Simulation summary

LAK on r²SCAN geometries predicts that an O atom (bonded to 2 In and 1 Ga; 2.99 Å from the defect) at an O vacancy holding one H (charge +1; as H on metal; the missing O was bonded to 2 In and 1 Zn; nearest metals Zn at 1.9 Å, In at 2.1 Å, In at 2.3 Å, Ga at 3.2 Å and Ga at 3.3 Å) in amorphous InGaZnO4 (cooled at 270 K/ps) (remark: such values missed their lab check; a learned potential made the glass) has a nuclear quadrupole coupling constant C_Q of ¹⁷O of 4.91 MHz.
rev-vdW-DF2//r²SCAN+rVV10 predicts that SiMe3(OEt) adsorbed on amorphous SiO2 with 4.1 Si-CH3 per nm² (0.69 intact molecules per nm²) (remark: not checked against measurements; one small patch, and a learned potential made the glass) has an adsorption energy, defined as E(adsorbate/surface) − E(surface) − E(free adsorbate) of -0.51 eV.